{"formula": "ScPd2Ge3", "sg": "I4/mmm", "xc": "r2SCAN", "interband ε2 (3 eV)": 13, "interband ε2 (5 eV)": 6.5}
{"formula": "Bi₂La₄SSe", "sg": "Imma, no. 74", "xc": "r2SCAN+rVV10", "interband ε2 (0.5 eV)": 26, "interband ε2 (0.75 eV)": 7.8, "interband ε2 (1 eV)": 4.3, "interband ε2 (1.25 eV)": 6.2, "interband ε2 (1.5 eV)": 6.7, "interband ε2 (2 eV)": 5.7}
{"formula": "Y3Ir2Ge4", "sg": "C2/m", "xc": "r2SCAN", "interband ε2 (0.5 eV)": 37, "interband ε2 (0.75 eV)": 41, "interband ε2 (1 eV)": 32, "interband ε2 (1.25 eV)": 26, "interband ε2 (1.5 eV)": 19, "interband ε2 (2 eV)": 18}
{"formula": "Al₉ErFe₄Si₆", "sg": "P4₂/nmc, no. 137", "xc": "r2SCAN", "interband ε2 (0.5 eV)": 19, "interband ε2 (0.75 eV)": 25, "interband ε2 (1 eV)": 29, "interband ε2 (1.25 eV)": 25, "interband ε2 (1.5 eV)": 24, "interband ε2 (2 eV)": 29}
{"formula": "AgBaCuGe₂", "sg": "I4̄m2, no. 119", "xc": "r2SCAN", "interband ε2 (0.5 eV)": 16, "interband ε2 (0.75 eV)": 11, "interband ε2 (1 eV)": 11, "interband ε2 (1.25 eV)": 8.6, "interband ε2 (1.5 eV)": 7.3, "interband ε2 (2 eV)": 14}
{"formula": "CrPdAl2", "sg": "P4/mmm", "xc": "r2SCAN", "interband ε2 (3 eV)": 14, "interband ε2 (5 eV)": 9.0}
{"formula": "C₃V₄", "sg": "R3̄m, no. 166", "xc": "r2SCAN", "interband ε2 (0.5 eV)": 58, "interband ε2 (0.75 eV)": 52, "interband ε2 (1 eV)": 53, "interband ε2 (1.25 eV)": 47, "interband ε2 (1.5 eV)": 46, "interband ε2 (2 eV)": 24}
{"formula": "AsGaS₂Y₄", "sg": "P2/m, no. 10", "xc": "r2SCAN", "interband ε2 (3 eV)": 7.8, "interband ε2 (5 eV)": 6.8}
{"formula": "CuIr₅Ti₆", "sg": "Immm, no. 71", "xc": "r2SCAN", "interband ε2 (0.5 eV)": 44, "interband ε2 (0.75 eV)": 31, "interband ε2 (1 eV)": 29, "interband ε2 (1.25 eV)": 30, "interband ε2 (1.5 eV)": 28, "interband ε2 (2 eV)": 20}
{"formula": "Al₃GeLa₂Pt₄", "sg": "P4̄m2, no. 115", "xc": "r2SCAN", "interband ε2 (3 eV)": 7.6, "interband ε2 (5 eV)": 8.1}
{"formula": "AlRh₂Ti", "sg": "I4/mmm, no. 139", "xc": "r2SCAN", "interband ε2 (0.5 eV)": 12, "interband ε2 (0.75 eV)": 15, "interband ε2 (1 eV)": 17, "interband ε2 (1.25 eV)": 17, "interband ε2 (1.5 eV)": 19, "interband ε2 (2 eV)": 21}
{"formula": "MnNbRuTa", "sg": "P4mm, no. 99", "xc": "r2SCAN", "interband ε2 (0.5 eV)": 81, "interband ε2 (0.75 eV)": 61, "interband ε2 (1 eV)": 32, "interband ε2 (1.25 eV)": 22, "interband ε2 (1.5 eV)": 24, "interband ε2 (2 eV)": 27}
{"formula": "PtSnZn", "sg": "F4̄3m, no. 216", "xc": "r2SCAN", "interband ε2 (0.5 eV)": 31, "interband ε2 (0.75 eV)": 33, "interband ε2 (1 eV)": 23, "interband ε2 (1.25 eV)": 14, "interband ε2 (1.5 eV)": 6.9, "interband ε2 (2 eV)": 3.3}
{"formula": "BaTaRuAs2", "sg": "I-4m2", "xc": "r2SCAN", "interband ε2 (3 eV)": 11, "interband ε2 (5 eV)": 8.1}
{"formula": "CaSn₃", "sg": "P4mm, no. 99", "xc": "r2SCAN", "interband ε2 (0.5 eV)": 148, "interband ε2 (0.75 eV)": 158, "interband ε2 (1 eV)": 97, "interband ε2 (1.25 eV)": 58, "interband ε2 (1.5 eV)": 48, "interband ε2 (2 eV)": 25}
{"formula": "Pd₇ScTe₂", "sg": "I4/mmm, no. 139", "xc": "r2SCAN", "interband ε2 (0.5 eV)": 33, "interband ε2 (0.75 eV)": 27, "interband ε2 (1 eV)": 34, "interband ε2 (1.25 eV)": 29, "interband ε2 (1.5 eV)": 38, "interband ε2 (2 eV)": 27}
{"formula": "LaPt₂Zn", "sg": "R3̄m, no. 166", "xc": "r2SCAN", "interband ε2 (0.5 eV)": 41, "interband ε2 (0.75 eV)": 58, "interband ε2 (1 eV)": 37, "interband ε2 (1.25 eV)": 22, "interband ε2 (1.5 eV)": 19, "interband ε2 (2 eV)": 18}
{"formula": "CrSnSeF2", "sg": "P4/mmm", "xc": "r2SCAN", "interband ε2 (3 eV)": 6.5, "interband ε2 (5 eV)": 2.7}
{"formula": "Zr2Au2Ga3", "sg": "Cmcm", "xc": "r2SCAN", "interband ε2 (0.5 eV)": 50, "interband ε2 (0.75 eV)": 36, "interband ε2 (1 eV)": 35, "interband ε2 (1.25 eV)": 39, "interband ε2 (1.5 eV)": 35, "interband ε2 (2 eV)": 28}
{"formula": "Mg₄NiSr", "sg": "Pmma, no. 51", "xc": "r2SCAN", "interband ε2 (0.5 eV)": 92, "interband ε2 (0.75 eV)": 52, "interband ε2 (1 eV)": 29, "interband ε2 (1.25 eV)": 17, "interband ε2 (1.5 eV)": 16, "interband ε2 (2 eV)": 18}
{"formula": "La₅NiZn₄", "sg": "P4/mmm, no. 123", "xc": "r2SCAN", "interband ε2 (3 eV)": 8.9, "interband ε2 (5 eV)": 6.7}
{"formula": "CsNb6S8", "sg": "P-3", "xc": "r2SCAN", "interband ε2 (3 eV)": 9.7, "interband ε2 (5 eV)": 9.9}
{"formula": "Sc3NiAl2", "sg": "P4/mmm", "xc": "r2SCAN", "interband ε2 (0.5 eV)": 50, "interband ε2 (0.75 eV)": 31, "interband ε2 (1 eV)": 31, "interband ε2 (1.25 eV)": 23, "interband ε2 (1.5 eV)": 24, "interband ε2 (2 eV)": 20}
{"formula": "AsTe₅", "sg": "Cmmm, no. 65", "xc": "r2SCAN+rVV10", "interband ε2 (3 eV)": 5.3, "interband ε2 (5 eV)": 1.6}
{"formula": "MoN₂V", "sg": "P6₃/mmc, no. 194", "xc": "r2SCAN", "interband ε2 (3 eV)": 14, "interband ε2 (5 eV)": 10}
{"formula": "Ba₆Pt₂S", "sg": "R3̄, no. 148", "xc": "r2SCAN", "interband ε2 (3 eV)": 4.2, "interband ε2 (5 eV)": 3.6}
{"formula": "CaSe₅Y₄", "sg": "I4/m, no. 87", "xc": "r2SCAN", "interband ε2 (3 eV)": 0.99, "interband ε2 (5 eV)": 6.7}
{"formula": "InRh₃Sc₂", "sg": "P4/mmm, no. 123", "xc": "r2SCAN", "interband ε2 (0.5 eV)": 105, "interband ε2 (0.75 eV)": 63, "interband ε2 (1 eV)": 34, "interband ε2 (1.25 eV)": 23, "interband ε2 (1.5 eV)": 20, "interband ε2 (2 eV)": 13}
{"formula": "BiN₂SnTi₄", "sg": "P6̄m2, no. 187", "xc": "r2SCAN", "interband ε2 (0.5 eV)": 43, "interband ε2 (0.75 eV)": 42, "interband ε2 (1 eV)": 37, "interband ε2 (1.25 eV)": 32, "interband ε2 (1.5 eV)": 26, "interband ε2 (2 eV)": 18}
{"formula": "Ca₄In₂Sn₅", "sg": "P2/m, no. 10", "xc": "r2SCAN", "interband ε2 (3 eV)": 9.7, "interband ε2 (5 eV)": 5.2}
{"formula": "Ca₄MgSr₃", "sg": "P4/mmm, no. 123", "xc": "r2SCAN", "interband ε2 (0.5 eV)": 55, "interband ε2 (0.75 eV)": 27, "interband ε2 (1 eV)": 16, "interband ε2 (1.25 eV)": 15, "interband ε2 (1.5 eV)": 10, "interband ε2 (2 eV)": 4.1}
{"formula": "BiLaO₂Sc", "sg": "Cmcm, no. 63", "xc": "r2SCAN", "interband ε2 (0.5 eV)": 3.8, "interband ε2 (0.75 eV)": 0.89, "interband ε2 (1 eV)": 0.36, "interband ε2 (1.25 eV)": 0.33, "interband ε2 (1.5 eV)": 0.67, "interband ε2 (2 eV)": 1.5}